monoclinic ordered Zr₀.₈Ti₀.₂C (C2/m), Sc_Zr defect (site 1 of 2), substitution level 1/12 / PBEsol / energy of substitution: 1.00 eV
trigonal Al₂CdO₆Sn (P-3m1), In_Cd defect, substitution level 1/4 / LDA (remark: doubtful: it includes the strain energy of another functional's geometry) / energy of substitution: -3.01 eV
tetragonal CoNi₂Zn (I4/mmm), Pt_Co defect, substitution level 1/8 / r2SCAN / energy of substitution: -0.49 eV
RbSb (P21/c), Si substituting for Sb (8-fold site), 1 in 16 / PBEsol / energy of substitution: 1.38 eV
rhombohedral C₅Ta₄Ti (R-3m), B_C defect (site 2 of 3), substitution level 1/20 / r2SCAN / energy of substitution: 0.12 eV
Si5C7 (Pm), Sn substituting for Si (site 5 of 5), 1 in 20 / vdW-DF2 (remark: doubtful: it includes the strain energy of another functional's geometry) / energy of substitution: 3.88 eV
monoclinic Al₃As₅In₃P (Pm), Te_As defect (site 3 of 5), substitution level 1/10 / HSE06 (remark: doubtful: it includes the strain energy of another functional's geometry) / energy of substitution: 1.25 eV
tetragonal Al₂NiPt (I-4m2), Ag_Pt defect, substitution level 1/9 / r2SCAN (remark: doubtful) / energy of substitution: 2.14 eV
trigonal AsGa₆P₅ (P31m), C_P defect (site 1 of 2), substitution level 1/15 / mBEEF (remark: doubtful: it includes the strain energy of another functional's geometry) / energy of substitution: 2.95 eV
trigonal B₂Hf (P-3m1), Sn_Hf defect, substitution level 1/18 / PET-OMat-S (machine-learned potential) / energy of substitution: 6.70 eV
triclinic AlGaMgSe₂Te₂ (P1), Br_Se defect (site 1 of 2), substitution level 1/10 / PBEsol / energy of substitution: 0.79 eV
δ′-Ti2N (I41/amd), Nb substituting for Ti, 1 in 20 / r2SCAN / energy of substitution: 0.75 eV
tetragonal LaMgRhSi₂ (I-4m2), Ge_Si defect, substitution level 1/10 / PBEsol / energy of substitution: 0.03 eV
triclinic As₄Hf₃Ni₄ (P1), Si_As defect (site 1 of 4), substitution level 1/12 / HSE06 / energy of substitution: 0.66 eV
tetragonal AlCuSe₂ (P4₂/m), Cd_Cu defect, substitution level 1/8 / MACE-MPA-0 (machine-learned potential) / energy of substitution: -0.09 eV
trigonal InSb (P3m1), As_In defect, substitution level 1/18 / PBEsol (remark: doubtful: it includes the strain energy of another functional's geometry) / energy of substitution: 1.27 eV
monoclinic CaPd₆Sn₆ (C2/m), In_Sn defect (site 2 of 3), substitution level 1/12 / PET-OMat-S (machine-learned potential) / energy of substitution: -0.14 eV
Ca3Pt4Zn7 (P-1), Cd substituting for Zn (next to 3 Pt and 5 Zn), 1 in 14 / r2SCAN / energy of substitution: 0.29 eV
rhombohedral Al₂BGa₄P₇ (R3m), Sn_Ga defect (site 4 of 4), substitution level 1/16 / r²SCAN+rVV10 (remark: doubtful: it includes the strain energy of another functional's geometry) / energy of substitution: 1.77 eV
monoclinic BC₄CsN₄ (C2/c), Cd_B defect, substitution level 1/4 / r2SCAN / energy of substitution: 5.18 eV
rhombohedral Al₄IrPd₃ (R3), Si_Al defect (next to 6 Al, 2 Ir and 5 Pd), substitution level 1/16 / PET-OMat-S (machine-learned potential) / energy of substitution: 0.41 eV
triclinic MnO₂Rb (P-1), N_O defect (site 4 of 6), substitution level 1/12 / PBEsol (remark: not the ground state) / energy of substitution: 2.94 eV
beta-Ge₂Mo, In_Ge defect, substitution level 1/18 / HSE06 / energy of substitution: 1.19 eV
tetragonal As₂La₂O₂PdZn (P-4m2), Sn_As defect, substitution level 1/8 / r2SCAN / energy of substitution: 0.59 eV